When the Sr_Hf-Cu_i complex in monoclinic hafnium oxide in P21/c, no. 14 (charge 0, spin 1/2, about C1 symmetry, nucleus: Sr with 7 O at 2.27 to 2.48 Å, part of the defect, 3.04 Å from the atom with the most spin) is calculated with DD-PBE0 on HSE06 geometries, the quadrupole coupling eQVzz/h of ⁸⁷Sr is 48.0 MHz and the net spin on the atom (in its Voronoi cell) is -0.001 electrons. When a Rh_Ti center in tetragonal strontium titanate in I4/mcm, no. 140 (charge 0, spin 1/2, about C1 symmetry, nucleus: Sr with 12 O at 2.64 to 2.88 Å, 3.36 Å from the atom with the most spin) is calculated with r2SCAN on HSE06 geometries (remark: some of the distortion may be the host's own), the quadrupole coupling eQVzz/h of ⁸⁷Sr is -5.64 MHz and the net spin on the atom (in its Voronoi cell) is 0.001 electrons. When the Sr_Hf-Ta_Hf complex in HfZrO4 (HZO) in Pc, no. 7 (polar orthorhombic phase, Hf and Zr in alternate (001) planes, charge -2, spin 1/2, about C1 symmetry, nucleus: Sr with 8 O at 2.26 to 3.08 Å, part of the defect, 3.52 Å from the atom with the most spin) is calculated with DD-PBE0 on HSE06 geometries (remark: the sign means little, as η is near 1), the quadrupole coupling eQVzz/h of ⁸⁷Sr is -45.6 MHz.